crystal; case; method; remark; result
O vacancy (V_O) in an MIM stack of amorphous Al2O3 with Ru(0001) electrodes; at interface 1, 2.1 Å away from the last atomic plane of the electrode, bonded to 2×Al and 1×Ru, 10.5×10¹³ cm⁻²; DFT (PBEsol); one site in one model; number of Bader electrons that the electrode gains from the defect 1.06
SiHCl2 adsorbed on the Rh (111) facet; -; r²SCAN+rVV10//rev-vdW-DF2; "the same calculation in rev-vdW-DF2 missed its lab check; the slab's lower magnetic state isn't used"; formation energy (against HCl(g), SiH4(g) and H2(g)) -3.73 eV
Nb-N scission by HF at an oxidized Nb nitride surface (aqueous, cluster model NbO(OH)2-NHNbO(OH)2); explicit solvation by 3 further H2O, 1 mol dm⁻³ etchant, mechanism in which the metal first coordinates the new ligand; ωB97M-V/SMD//B3LYP-D4; "this method missed its lab check; the metal has fewer neighbors than in many solids, so may react far more easily than its film; the metal may hold too few waters; ωB97M-V's barriers on metals are below measured ones; forms with a further bridge, which can be much lower, were left out"; "gas-phase electronic part of the Gibbs energy barrier at 25 °C 45.1 kJ/mol; continuum solvation part of the Gibbs energy barrier at 25 °C 5.9 kJ/mol; zero-point part of the Gibbs energy barrier at 25 °C -7.6 kJ/mol; thermal enthalpy part of the Gibbs energy barrier at 25 °C -0.1 kJ/mol; entropic (-TΔS) part of the Gibbs energy barrier at 25 °C -1.0 kJ/mol"
amorphous In-Zn oxide (In:Zn = 1:3); In atom (bonded to 6 O at 2.13 to 2.25 Å), defect-free, quenched sample 1; r²SCAN with semicore states; "such values missed their lab check, which had only other elements; a learned potential made the glass"; quadrupole coupling C_Q of ¹¹⁵In -71 MHz